Calculated properties

formula; case; functional; remark; result
H-covered Si(001)-2×1, with its top three layers of Ge; reaction H* + H* → H2(g) (recombinative desorption) with one atom from each of two neighbouring top atoms that aren't dimerised (GeH-H and GeH-H), 2.36 nm² cell; rev-vdW-DF2//r2SCAN+rVV10; not checked against measurements; "E_rxn to fully separated products -0.14 eV; ΔE(ads. products), pre-desorption reaction energy -0.19 eV; desorption energy of the volatile product 0.04 eV"
CH2C(O)CHC(CH2)O* + O* → CH2C(O)CHC(CH)O* + OH* step on the (211) surface of Rh; -; r2SCAN+rVV10//rev-vdW-DF2; "not checked against measurements; the slab's lower magnetic state isn't used"; reaction energy with each species adsorbed separately -0.31 eV
*CH3C(CH2)(CH3)N → *CH3C(CH2)CH3 + *N on Al3Ta(110) (Al-terminated); -; rev-vdW-DF2; not checked against measurements; reaction energy with each species adsorbed separately 0.37 eV
bare (0001) face of ruthenium; "reaction RuO4 → RuO3* + O* at a full inhibitor layer of ethanethiol (bound by EtSH → C2H5S* + ½ H2; 6.3 per nm²), A = 1.57 nm² per cell"; r2SCAN+rVV10; "not checked against measurements; the inhibitors move aside, over an unknown barrier"; reaction energy from the separated reactants to the adsorbed products -2.89 eV
OH-terminated amorphous SiO2 (4.1 OH nm⁻²); "reaction O-H* + Hf(MeCp)2Me(OMe) → O-Hf(MeCp)2Me* + MeOH (Hf(MeCp)2Me(OMe) = methoxo(methyl)bis(methylcyclopentadienyl)hafnium) at a full inhibitor layer of butylphosphonic acid (bound by BuPO3H2 + OH* → PC4H10O3* + H2O; 3.4 per nm²), less one molecule per cell,, A = 1.45 nm² per cell"; r2SCAN+rVV10; "not checked against measurements; a spectator ligand has slipped on or left its metal; one patch of a glass that a learned potential made; the separated products may be too high; the slab has a lower form"; ΔEr for non-interacting reactants going to non-interacting products 0.84 eV
scission of surface-bound Co(PF3)2 into surface-bound Co(PF3) and PF3 on the Al/Co termination of CoAl(110); -; rev-vdW-DF2; this method puts whole depositions too far uphill; reaction energy with each species adsorbed separately -0.40 eV
dissociation of Al(iPr-AMD)(C2H5)* into Al(C2H5)* and iPr-AMD* on the Al/Ni-terminated NiAl(110) surface; iPr-amd: N,N'-diisopropylacetamidinate; rev-vdW-DF2; this method puts whole depositions too far uphill; reaction energy with each species adsorbed separately 0.43 eV
reaction chain-C6* → 2 CCC* on Al-terminated θ-CuAl2(001); chain-C6: a chain of bare carbon atoms; r2SCAN+rVV10//rev-vdW-DF2; "not checked against measurements; the surface itself rearranges"; reaction energy with each species adsorbed separately 0.42 eV
elementary step TiCl4* + AlH2* → AlH2Cl* + TiCl3* on the Al-terminated (110) surface of γ-TiAl; -; r2SCAN+rVV10//rev-vdW-DF2; "this method puts whole depositions too far uphill; a bond is so stretched that an adsorbate may be little more than its pieces; the energy of spin polarization is rev-vdW-DF2's; the slab's lower magnetic state isn't used"; reaction energy with each species adsorbed separately 0.02 eV
reaction SiBr* + H* → HBr* + Si* on Si-terminated TiSi(210) (axes b < c < a); -; r2SCAN+rVV10//rev-vdW-DF2; not checked against measurements; reaction energy with each species adsorbed separately 0.98 eV
loss of SiH2 from cyclo[CH(SiH2)CHCHCHCH](a) to give Cp(a) + SiH2(a) on tetragonal-phase MoSi2 (Si-terminated (112) surface); -; r2SCAN+rVV10//rev-vdW-DF2; "not checked against measurements; the surface itself rearranges"; reaction energy with each species adsorbed separately 0.28 eV
CH3CH(CH2)CH3 transfer from adsorbed Al(CH3CH(CH2)CH3)(Cp) to the Al/Sc-terminated Al3Sc(111) surface leaving adsorbed Al(Cp); -; RPBE//rev-vdW-DF2; this method puts whole depositions too far uphill; reaction energy with each species adsorbed separately -0.31 eV
amorphous InGaZnO4 with a surface OH concentration of 6.9 per nm²; "reaction O-H* + O-AlCl2* → (O)2AlCl* + HCl (later ligand exchange; following O-H* + AlCl3 → O-AlCl2* + HCl; the grafted Al is bonded to one O and one OH of the surface), A = 1.16 nm² per surface cell"; HSE06-D3(BJ)//r2SCAN+rVV10; "not checked against measurements; may be largely strain; one patch of a glass that a learned potential made; other bonds change too"; E_rxn to fully separated products 1.81 eV
TiN(100) (clean surface); "reaction [C6H6N]* + Ru(dmbd)(CO)3 → [C6H6N]Ru(dmbd)(CO)2* + CO (Ru(dmbd)(CO)3 = tricarbonyl(2,3-dimethylbutadiene)ruthenium) at a full inhibitor layer of aniline (bound by aniline → C6H6N* + ½ H2; 4.5 per nm²), less one molecule per cell,, A = 1.78 nm² per cell"; rev-vdW-DF2//r2SCAN+rVV10; not checked against measurements; "reaction energy from the separated reactants to the adsorbed products 1.06 eV; ΔEr for non-interacting reactants going to non-interacting products 1.17 eV"
reaction Al(acac)(CH3)2* → Al(CH3)2* + acac* on Mo(321); acac: acetylacetonate; RPBE//rev-vdW-DF2; this method puts whole depositions too far uphill; reaction energy with each species adsorbed separately 0.01 eV
elementary step CH3OH* → CH3* + OH* on Ni-terminated δ-phase Ni2Si(100) (b < a < c setting); -; RPBE//rev-vdW-DF2; not checked against measurements; reaction energy with each species adsorbed separately -0.48 eV